Simulation summary

Crystal	Case	Theory	Remark	VBM-referenced vertical level of monoclinic ZrO2, charge +2 to +1 [eV]	Relaxation energy after the vertical transition from charge +2 to +1 [eV]	VBM-referenced vertical level of monoclinic ZrO2, charge +1 to +2 [eV]	Relaxation energy after the vertical transition from charge +1 to +2 [eV]	Mass-weighted displacement ΔQ between charge states +2 and +1 [amu^½ Å]
O vacancy near the interface of monoclinic ZrO2(001) on amorphous SiO2	site 2.6 Å inside monoclinic ZrO2, counted from interface 2, coordinated to 4 Zr	HSE06	one site in one model; this method missed its lab check	5.04	1.25	2.42	1.37	3.7